Simulation summary

Q: What does r2SCAN meta-GGA give for Mg2FeCoGe2 in P-4m2?
A: The bulk modulus K is 81 GPa.

Q: What does r2SCAN meta-GGA give for orthorhombic Ag2GeMgS4 in No. 31?
A: The bulk modulus K is 58 GPa.

Q: What does r2SCAN meta-GGA give for tetragonal MnNTi in No. 123?
A: The bulk modulus K is 144 GPa.

Task: estimate the r2SCAN meta-GGA result for rhombohedral Ga3SnV in No. 166.
Answer: bulk modulus K 86 GPa

Q: What does r2SCAN+rVV10 give for trigonal Ga3S6Ti in No. 162?
A: The bulk modulus K is 41 GPa.

Task: estimate the r2SCAN meta-GGA result for tetragonal AlNi6V in No. 123.
Answer: bulk modulus K 222 GPa

Q: What does r2SCAN meta-GGA give for rhombohedral BBe4C2N in No. 166?
A: The bulk modulus K is 175 GPa.

Task: estimate the r2SCAN meta-GGA result for double perovskite Ba2MoO6Zn.
Answer: bulk modulus K 141 GPa

Task: estimate the r2SCAN+rVV10 result for tetragonal AgAs4GaGe2 in No. 82.
Answer: bulk modulus K 69 GPa

Q: What does r2SCAN meta-GGA give for orthorhombic LiNi8Si2 in No. 71?
A: The bulk modulus K is 186 GPa.

Task: estimate the r2SCAN meta-GGA result for tetragonal Cu2MgSiTe4 in No. 121.
Answer: bulk modulus K 52 GPa

Q: What does r2SCAN meta-GGA give for orthorhombic O4Pb2Re in No. 55?
A: The bulk modulus K is 68 GPa.